MoO2(100) [P42/mnm]/BaCO3(001) [Pnma] stack; r2SCAN+rVV10 (remark: this method failed a lab check: work of separation); separation work 0.317 J/m²
Cu3Au(110) [Pm-3m]/V3Si(110) [Pm-3n] stack; r2SCAN+rVV10; separation work 4.36 J/m²; shortest interfacial contact distance 2.45 Å; ΔΦ (Cu3Au relative to V3Si) 0.765 eV
P4/nmm LiOH(001) on P42/mnm SnO2(100); r2SCAN+rVV10; separation work 0.267 J/m²; shortest interfacial contact distance 1.93 Å; interface dipole Δ -0.912 eV
F-43m AlAs(100) on F-43m InAs(110); r2SCAN+rVV10; separation work 1.02 J/m²; shortest interfacial contact distance 2.43 Å; interface dipole Δ 0.866 eV
MgSiAs2(110) [I-42d]/SrCO3(100) [Pnma] stack; r2SCAN+rVV10; separation work 0.758 J/m²; shortest interfacial contact distance 1.74 Å; interface dipole Δ 1.06 eV
PdSi(011) [Pnma]/SrGa2Te4(010) [Cccm] stack; r2SCAN+rVV10 (remark: this method failed a lab check: work of separation); separation work 0.720 J/m²
P63/mmc Zr2N2S(0001) on Fm-3m Be2C(111); r2SCAN+rVV10; separation work 0.682 J/m²; shortest interfacial contact distance 1.86 Å; interface dipole Δ 0.756 eV
TaS2(0001) [P63/mmc]/BaPdS2(110) [Cmcm] stack, coincidence cell 2; r2SCAN+rVV10 (remark: this method failed a lab check: work of separation); separation work 0.665 J/m²
As2Te3(100) [C2/m]/MoSe2(0001) [P63/mmc] stack; r2SCAN+rVV10; separation work 0.209 J/m²; shortest interfacial contact distance 3.47 Å; interface dipole Δ -0.131 eV
Fe4N(110) [Pm-3m]/Cu6Sn5(001) [C2/c] stack; r2SCAN+rVV10; separation work 3.04 J/m²; shortest interfacial contact distance 2.45 Å; ΔΦ (Fe4N relative to Cu6Sn5) -0.639 eV
TbNiSb(110) [F-43m]/NaMgAs(001) [P4/nmm] stack, coincidence cell 2; r2SCAN+rVV10; separation work 0.780 J/m²; shortest interfacial contact distance 2.88 Å; interface dipole Δ 1.39 eV
P6/mmm SrPd5(10-10) on P4mm BaTiO3(110); r2SCAN+rVV10 (remark: this method failed a lab check: work of separation); separation work 1.16 J/m²
Fm-3m VH2(111) on P312 SrGeTeO6(0001); r2SCAN+rVV10 (remark: this method failed a lab check: work of separation); separation work 0.315 J/m²
Rh2O3(100) [Pbcn]/Si(100) [Fd-3m] stack; r2SCAN+rVV10; separation work 3.37 J/m²; shortest interfacial contact distance 1.65 Å; interface dipole Δ 0.0896 eV
AlP(100) [F-43m]/CaO(100) [Fm-3m] stack; r2SCAN+rVV10; separation work 1.47 J/m²; shortest interfacial contact distance 1.82 Å; interface dipole Δ 2.81 eV
C(0001) [P63/mmc]/Ta2O5(100) [C2/c] stack; r2SCAN+rVV10 (remark: this method failed a lab check: work of separation); separation work 0.306 J/m²